| Formula | Symmetry | System | Functional | Remark | Specific surface energy [J/m^2] |
|---|---|---|---|---|---|
| ordered Hf0.5Zr0.5O2 | Pmmn | (100) slab, film thickness 3.6 Å | MACE-MPA-0 (machine-learned potential) | - | 0.82 |
| MnCo2 | P-3m1 | (0001) surface, 17.8 Å film | PET-OMat-S (machine-learned potential) | - | 2.16 |
| InAl2PAs2 | I-4m2 | (100) slab, film thickness 4.1 Å | GGA-PBEsol | - | 0.63 |
| Ge3Si2C | Cm | (010) slab, film thickness 3.6 Å | GGA-PBEsol | - | 0.88 |
| WC-type molybdenum monophosphide | - | (11-20) slab, film thickness 9.6 Å | GGA-PBEsol | - | 2.72 |
| AgAl | R-3m | (10-10) slab, film thickness 6.7 Å | PET-MAD-S 1.6 (machine-learned potential) | - | 0.98 |
| ordered Cd0.5Zn0.5O | R3m | (11-20) slab, film thickness 5.1 Å | MACE-MPA-0+D3(BJ) (machine-learned potential) | - | 0.97 |
| AgPbSn | Fmmm | (110) slab, film thickness 7.4 Å | GGA-PBEsol | - | 0.62 |
| ZrNi4As2 | P42/mnm | (001) slab, film thickness 9.3 Å | SevenNet-0 (machine-learned potential) | - | 1.32 |
| Sc5InN6 | Cmmm | (010) surface, 13.7 Å film | GGA-PBE | - | 1.14 |
| alpha-gallium sesquioxide | - | (0001) slab, film thickness 4.5 Å | SevenNet-l3i5 (machine-learned potential) | - | 0.96 |
| ordered Ga0.4Al0.6P0.2Sb0.8 | R3m | (11-20) slab, film thickness 6.4 Å | GGA-PBEsol | - | 0.62 |
| Pr2O3 | P-3m1 | (0001) surface, 5.9 Å film | r²SCAN | doubtful | 0.78 |
| TaNbO5 | Pmn21 | (100) slab, film thickness 9.6 Å | GGA-PBEsol | - | 0.81 |
| thortveitite-type YPS | - | (110) slab, film thickness 10.8 Å | GGA-PBEsol | doubtful: it includes the strain energy of another functional's geometry | 1.04 |
| rock salt lithium hydride | - | (110) slab, film thickness 8.5 Å | GGA-PBE | - | 0.72 |